formula	case	functional	remark	reaction energy ΔE referenced to the isolated molecule and the bare glass, negative if favorable [eV]
LaAlO3 glass	reaction La-O + HBr → La-Br + H-O of one molecule with one La-O bond, at one 2.43 Å bond picked as typical, with the attacked La bonded to 8 O, and the leaving O to 4 La at angles of 103°, 105° and 110° to the bond	rev-vdW-DF2 on r²SCAN+rVV10 geometries	the same calculation in r2SCAN+rVV10 missed its lab check on reaction energies; a learned potential made the glass; other bonds change too; the search is unsure in glasses with a metal; the molecule falls apart with no barrier; the attacked bond doesn't fully break; includes a lasting rearrangement of the glass	0.49